First-principles data

crystal & space group & system & functional & remark & result \\
\hline
AsSe2 & C2 & - & r2SCAN+D3(BJ) & - & cell volume per atom 27 Å^3/atom \\
tetragonal Nb$_6$Zn$_2$MgIn$_3$ & I4mm, tetragonal & - & PET-OMat-S (machine-learned potential) & - & B$_0$ 126 GPa \\
tetragonal Hf$_2$Pt$_9$Sb & P4/mmm, tetragonal & neutral platinum vacancy (site 2 of 4), cell size N$_{atoms}$ = 24 & v2-sregTM & - & density of states N(E) averaged over approximately E$_F$ ± 0.4 eV 0.402 states/eV per atom \\
monoclinic Al$_8$PAs$_3$Sb$_4$ & Pm, monoclinic & tin atom occupying an aluminum lattice site (site 7 of 8), 1 in every 16 substituted & optB86b-vdW & doubtful: it includes the strain energy of another functional's geometry & substitution energy 1.2 eV \\
hexagonal Sr$_2$PdCuAs$_2$ & P$\bar{6}$m2, hexagonal & lanthanum atom occupying a strontium lattice site, 1 in every 8 substituted & r²SCAN & doubtful: the k-mesh, or the interpolation on it, may be too coarse & substitution energy -0.8 eV \\
Mg2Nb2O7 & C2/m & (110) surface, 5.2 Å film & LDA & - & electron affinity χ 4.1 eV \\
trigonal SrAu$_2$AgZn$_2$ & P$\bar{3}$m1, trigonal & neutral native gold interstitial, relative to the pure elements, supercell of 36 atoms & r²SCAN & doubtful & defect formation energy 0.7 eV \\
BaCaScTaO6 & F-43m & - & LDA (VWN) & - & hole effective mass (harmonic mean over directions) 1.363 mₑ \\
MgHgS2 & Pna21 & (100) surface, 7.1 Å film & HSE & - & IP 6.7 eV \\
cubic Co$_3$Sn$_7$ & Im$\bar{3}$m, cubic & neutral tin vacancy (4-fold site), supercell of 40 atoms, under cobalt-rich conditions & AM05 & doubtful: it includes the strain energy of another functional's geometry & defect formation energy 1.2 eV \\
wurtz-stannite MgCu$_2$SiSe$_4$ & - & palladium atom occupying a copper lattice site, 1 in every 8 substituted & RS-DDH & doubtful & calculated largest gap near E$_F$ 1.056 eV \\
tetragonal Mg$_4$GaSn$_5$ (110) surface & P4/mmm, tetragonal & film 4.7 angstroms in thickness & r2SCAN+D3(BJ)-ATM & - & E$_{surf}$ 0.6 J/m^2 \\
β′-molybdenum trioxide & - & indium atom occupying a molybdenum lattice site (site 1 of 2), 1 in every 8 substituted & AM05 & doubtful & total spin magnetic moment of the cell 2.995 Bohr magnetons \\
orthorhombic Fe$_3$Al$_2$B$_2$ (110) surface & Cmmm, orthorhombic & film 5.7 angstroms in thickness & r²SCAN & doubtful: it includes the strain energy of another functional's geometry & E$_{surf}$ 2.8 J/m^2 \\
triclinic MoCo$_3$Si$_3$Ge & P1, triclinic & - & PET-OMat-S (machine-learned potential) & - & Voigt–Reuss–Hill shear modulus 79.06 GPa; polycrystalline Young's modulus (Hill) 206.3 GPa; highest phonon frequency at q = 0 for the cell used in the calculation 430.8 cm⁻¹; mixing energy relative to MoCo$_3$Si$_4$ and MoCo$_3$Ge$_4$ in the R3 structure 16.77 meV per atom; ν (Hill average) 0.305; longitudinal sound velocity v$_l$ (polycrystalline) 6.278 km s⁻¹ \\
Ga3Al2N2As3 & R3m & - & GGA-PBEsol & - & lattice parameter a 3.654 Å; lattice parameter c 45.75 Å; density ρ 4.857 g/cm³; avg. NN distance r$_{NN}$ 2.170 Å; minimum atomic pair distance r$_{min}$ 1.940 Å \\
hexagonal Ta$_2$Mn$_3$Ge & P6$_3$/mmc, hexagonal & neutral tantalum vacancy, cell size N$_{atoms}$ = 36 & GGA-PBEsol & - & density of states N(E) averaged over approximately E$_F$ ± 0.4 eV 1.050 states/eV per atom; degree of spin polarisation around E$_F$ 38.26 %; total spin magnetic moment of the cell 13.41 Bohr magnetons; max. atomic spin moment m$_s$ 1.133 Bohr magnetons \\
La2RuRhGe4 & Pm & - & r²SCAN & - & lattice parameter a 4.299 Å; lattice parameter b 4.261 Å; lattice parameter c 9.200 Å; density ρ 7.828 g/cm³; avg. NN distance r$_{NN}$ 2.657 Å; average nearest-neighbor distance around Ru (CN = 4) 2.447 Å \\
hexagonal Ba$_2$Zn$_2$SiSn (11$\bar{2}$0) surface & P$\bar{6}$m2, hexagonal & film 4.5 angstroms in thickness & GGA-PBEsol & - & IP 3.0 eV \\
Hf3ZrN4 & P-6m2 & - & v2-sregTM & - & density of states N(E) averaged over approximately E$_F$ ± 0.4 eV 0.247 states/eV per atom \\
monoclinic RaIrPtSe$_4$O$_2$ & C2, monoclinic & - & r²SCAN & doubtful: the cell and its end members may not have kept one structure & mixing energy relative to RaIrPtO$_6$ and RaIrPtSe$_6$ in the P312 structure 12.28 meV per atom \\
tetragonal Ir$_5$Co$_4$ & I4/mmm, tetragonal & - & r2SCAN+rVV10 & not the ground state; doubtful: it includes the strain energy of another functional's geometry & formation enthalpy 0.1 eV atom⁻¹ \\
orthorhombic Mg$_4$YCu & Cmmm, orthorhombic & - & r²SCAN & - & lattice parameter a 13.44 Å; lattice parameter b 20.08 Å; lattice parameter c 3.919 Å \\
monoclinic CoNi$_4$ & C2/m, monoclinic & - & r2SCAN-L & - & net magnetization 0.9 μB/atom \\